First-principles data

At the r2SCAN level, intermetallic Ni3Pt (space group P6_3/mmc) shows an E_f of -0.06 eV per atom.